{"formula": "Zr2Pd", "sg": "Cmcm", "xc": "r2SCAN, with independent particles", "film extinction coefficient at 193 nm": 2.23, "n (film, λ = 193 nm)": 1.16, "film thickness required to reach an optical density of 3 at 193 nm [nm]": 50}
{"formula": "Sr4In2O7", "sg": "#14", "xc": "r2SCAN with the gap of HSE06, with independent particles", "maximum principal long-wavelength index of refraction": 1.91, "effective single-oscillator energy [eV]": 8.2}